{"formula": "trigonal Mn2GeI6", "sg": "P-31m", "case": "freestanding sheet, 1 layer", "xc": "SCAN+rVV10", "remark": "not the ground state", "net spin moment [μ_B/atom]": 1.11}
{"formula": "(1 0 0)-oriented tetragonal UCu2Ge2 surface", "sg": "I4/mmm", "case": "4.0 Å film", "xc": "HSE12", "net spin moment [μ_B/atom]": 0.64}
{"formula": "quaternary Heusler TiFeCoSn", "xc": "DFT (LDA)", "net spin moment [μ_B/atom]": 0.26}
{"formula": "(0 0 1)-oriented cubic V4AlSe8 surface", "sg": "F-43m", "case": "15.1 Å film", "xc": "DFT-HSE06", "net spin moment [μ_B/atom]": 0.54}